Compound, Symmetry, System, Functional, Remark, Result, experiment
CaAgGe2, "Pnma, orthorhombic", "(110) facet, t_film = 9.2 Å", HSE, -, calculated bandgap energy 0.0 eV, -
RuNi2Cu2Al5, "P4/mmm, tetragonal", -, r²SCAN, -, unit-cell parameter a 2.955 angstrom; cell length c 14.38 angstrom; crystallographic density D_x 6.353 g cm⁻³; mean NN distance 2.519 angstrom; minimum interatomic distance 2.492 angstrom, -
SrCaAuP, "Cm, monoclinic", -, r²SCAN, doubtful, hole effective mass (harmonic mean over directions) 1.657 mₑ, -
IrPt4Ni5, "P4/mmm, tetragonal", -, HSE, -, total magnetic moment per atom 0.8 μ_B/atom, -
NbCo6Al5, Cmmm, "(010) surface, 18.3 Å film", GGA-PBEsol, -, WF 5.0 eV, -
Ta13Cr3, "Amm2, orthorhombic", "neutral V_Cr (14-fold site), 32-atom host supercell", MVS, -, electronic DOS in a window of about ±0.4 eV centered on the Fermi energy 1.073 states/eV per atom, -
M'-type YTaO4, -, "Nb_Y, 1/4 substitution", r²SCAN, doubtful, maximum spin magnetic moment on a single atom 1.159 μ_B, -
Mn2Sn3O8, "C2/m, monoclinic", "(100) facet, t_film = 10.0 Å", r²SCAN, -, maximum spin magnetic moment on a single atom 4.294 μ_B, -
InAlP2, "Aem2, orthorhombic", "Pb_In (site 1 of 2), 1/8 substitution", HSE, doubtful: it includes the strain energy of another functional's geometry, substitution energy 1.8 eV, -
NiAuSnSb, -, "(11-20) film, about 10 Å thick (on the ordered crystal's own axes), with In for the outermost Sn", GGA-PBEsol, -, electronic DOS in a window of about ±0.2 eV centered on the Fermi energy 0.553 states/eV per atom, -
Y3Ge2Si2, C2/m, "(001) surface, 20.0 Å film", r²SCAN+SOC, doubtful: it includes the strain energy of another functional's geometry, surface energy 1.0 J m⁻², -
TaW4Mo3, "Pmmm, orthorhombic", "Cr_Mo (site 1 of 2), 1/12 substitution", HSE, -, substitution energy 1.4 eV, -
CsCl-type PdAl, -, "Ni_Pd, 1/16 substitution", LDA, doubtful: it includes the strain energy of another functional's geometry, substitution energy 0.6 eV, -
Li2O, P42/mnm, "(001) surface, 4.6 Å film", HISS, -, calculated bandgap energy 4.6 eV, bulk Li2O (Fm-3m): band gap = 8.0 eV (single crystal)
MoMnFeAl, "P4mm, tetragonal", "Cu_Mn, 1/8 substitution", r²SCAN, -, substitution energy 0.4 eV, -
LaPtSn2, "P21/m, monoclinic", "Zr_La (15-fold site), 1/8 substitution", r²SCAN, -, substitution energy 1.8 eV, -
W2Se3Te, -, two-dimensional (2D) nanosheet, GGA-PBEsol, -, electronic DOS in a window of about ±0.4 eV centered on the Fermi energy 0.226 states/eV per atom, -
YNi2Sb2, "P4/nmm, tetragonal", -, MACE-MPA-0 (machine-learned potential), -, wavenumber of the lowest-lying optical phonon at the Brillouin zone centre (negative if imaginary) -57.13 cm^-1, -
FrRbCu2Te2, "Cm, monoclinic", "(010) facet, t_film = 4.3 Å", r²SCAN+rVV10, -, CBM depth below vacuum 2.4 eV, -
Y21Se12Cl2, "P-1, triclinic", pair arrangement: intermediate, HSE, -, electronic DOS in a window of about ±0.4 eV centered on the Fermi energy 0.570 states/eV per atom, -
CaSc2Pt3, P4/mmm, "Ag substituting for Pt (14-fold site), 1 in 12", HSE, -, electronic DOS in a window of about ±0.4 eV centered on the Fermi energy 0.444 states/eV per atom, -
Sc2RuNi, "P4/mmm, tetragonal", "(110) facet, t_film = 9.0 Å", LDA, -, electronic DOS in a window of about ±0.2 eV centered on the Fermi energy 0.775 states/eV per atom, -
Rb2CdFCl3, "Immm, orthorhombic", "(010) facet, t_film = 12.9 Å", HSE, -, surface energy 0.2 J m⁻², -
LaYIrGa, "Amm2, orthorhombic", "(010) facet, t_film = 8.3 Å", r²SCAN+SOC, -, electronic DOS in a window of about ±0.2 eV centered on the Fermi energy 0.870 states/eV per atom, -